According to r2SCAN, Ta diffusion along the (21-31) twin boundary in hcp Ru (remark: this method missed its lab check) has an activation energy including any defect formation (along [-12-1-3]) of 3.30 eV and an activation energy including any defect formation (in the plane, perpendicular to [-12-1-3]) of 3.30 eV. According to PBEsol, Zr diffusion along the coincidence interface of Rh(111) with O-terminated α-quartz SiO2(0001) (matched at 13:4 surface cells, rotated by 13.9°, SiO2 strained by -1.5% and -1.5%) (remark: the same calculation in r2SCAN missed its lab check; an idealized interface; metastable, as the host can rebuild around the defect) has an activation energy including any defect formation (along [-101]) of 3.27 eV, an activation energy including any defect formation (along [1-21]) of 3.27 eV, an activation energy in the easiest direction minus the bulk's of -0.53 eV and an activation energy in the easiest direction minus the bulk's, plus the segregation energy of -4.18 eV. According to r2SCAN, intergranular silicon diffusion along the Σ3(112)[1-10] symmetrical tilt boundary in fcc iridium (remark: this method missed its lab check) has an activation energy including any defect formation (along [1-10]) of 2.36 eV and an activation energy including any defect formation (along [11-1]) of 2.82 eV. At the RPBE level, Ru diffusion within the Σ5 symmetric tilt grain boundary with (210) boundary plane and [001] tilt axis in fcc Cu (remark: the same calculation in r2SCAN missed its lab check) shows an activation energy including any defect formation (along [001]) of 0.86 eV, an activation energy including any defect formation (along [1-20]) of 0.96 eV, an activation energy in the easiest direction minus the bulk's of -1.34 eV and an activation energy in the easiest direction minus the bulk's, plus the segregation energy of -1.31 eV.